Computed values

When nickel on the aluminum site in Cu₂Al₂Se₃S (C2) is calculated with r2SCAN, against HSE06's band edges, the donor ionisation energy (EC − ED) is 2.42 eV, the defect acceptor level above the valence band edge is 1.01 eV and the deepest defect level measured from the nearest band edge is 1.01 eV.
When Bi on Pb's site in PbCu2O2 (C2/c) is calculated with a hydrogen-like model (on r2SCAN's band mass) (remark: a hydrogen-like estimate), the donor ionisation energy (EC − ED) is 0.02 eV and the deepest defect level measured from the nearest band edge is 0.02 eV.
We ran r2SCAN, against HSE06's band edges on interstitial H in Ag3PS4 (Pmn21) and found that its donor ionisation energy (EC − ED) is 1.00 eV, its deepest defect level measured from the nearest band edge is 1.00 eV, its defect acceptor level above the valence band edge is 1.24 eV and its formation energy of H_i⁺ at the VBM is 0.41 eV.
We ran a hydrogen-like model (on r2SCAN's band mass) on interstitial Ga in ZnIn4P4S (R3m) (remark: a hydrogen-like estimate) and found that its donor ionisation energy (EC − ED) is 0.01 eV.
We ran r2SCAN, against HSE06's band edges on niobium on the zirconium site in ferroelectric orthorhombic zirconia and found that its donor ionisation energy (EC − ED) is 1.65 eV, its defect acceptor level above the valence band edge is 4.24 eV and its deepest defect level measured from the nearest band edge is 1.65 eV.
When interstitial Mn in PdSi64 (P-43m) is calculated with r2SCAN, against HSE06's band edges, the donor ionisation energy (EC − ED) is 0.36 eV and the deepest defect level measured from the nearest band edge is 0.36 eV.
When interstitial O in In6MoO12 (R-3) is calculated with r2SCAN, against HSE06's band edges, the donor ionisation energy (EC − ED) is 2.17 eV, the defect acceptor level above the valence band edge is 2.19 eV and the deepest defect level measured from the nearest band edge is 1.50 eV.
When silver on the tin site in α-PbO2-type tin dioxide (Pbcn) is calculated with r2SCAN, against HSE06's band edges, the donor ionisation energy (EC − ED) is 1.63 eV, the defect acceptor level above the valence band edge is 2.03 eV and the deepest defect level measured from the nearest band edge is 1.51 eV.
We ran r2SCAN, against HSE06's band edges on copper on the zinc site in olivine-type Er₂ZnS₄ (remark: 4f levels left out) and found that its donor ionisation energy (EC − ED) is 3.00 eV, its defect acceptor level above the valence band edge is 0.93 eV and its deepest defect level measured from the nearest band edge is 0.93 eV.
When tin on the vanadium site in vanadium pentoxide (Pnma) is calculated with r2SCAN+rVV10, against HSE06's band edges, the donor ionisation energy (EC − ED) is 1.94 eV, the defect acceptor level above the valence band edge is 2.53 eV and the deepest defect level measured from the nearest band edge is 1.62 eV.
When copper at an interstitial site in vysotskite (palladium sulfide) is calculated with a hydrogen-like model (on r2SCAN's band mass) (remark: a hydrogen-like estimate), the donor ionisation energy (EC − ED) is 0.02 eV and the deepest defect level measured from the nearest band edge is 0.02 eV.
We ran r2SCAN, against HSE06's band edges on an oxygen self-interstitial in erbium orthovanadate (I4₁/a) (remark: 4f levels left out) and found that its donor ionisation energy (EC − ED) is 3.16 eV, its defect acceptor level above the valence band edge is 2.71 eV and its deepest defect level measured from the nearest band edge is 1.56 eV.
When iron on the aluminum site in Bi₃Al₅O₁₂ (Ia3̄d) is calculated with r2SCAN, against HSE06's band edges, the donor ionisation energy (EC − ED) is 4.07 eV, the defect acceptor level above the valence band edge is 2.78 eV and the deepest defect level measured from the nearest band edge is 1.58 eV.
We ran r2SCAN, against HSE06's band edges on a silicon-on-sulfur antisite in Ga₂SiS (I4̄2d) and found that its donor ionisation energy (EC − ED) is 1.86 eV, its defect acceptor level above the valence band edge is 0.26 eV and its deepest defect level measured from the nearest band edge is 0.93 eV.
When sodium at an interstitial site in Ag₂GeTe₂S (Cmc2₁) is calculated with r2SCAN+rVV10, against HSE06's band edges, the donor ionisation energy (EC − ED) is 0.35 eV, the defect acceptor level above the valence band edge is 0.33 eV and the deepest defect level measured from the nearest band edge is 0.33 eV.
When interstitial As in Ga7Te10 (R32) is calculated with r2SCAN+rVV10, against HSE06's band edges, the donor ionisation energy (EC − ED) is 0.86 eV, the defect acceptor level above the valence band edge is 0.73 eV and the deepest defect level measured from the nearest band edge is 0.73 eV.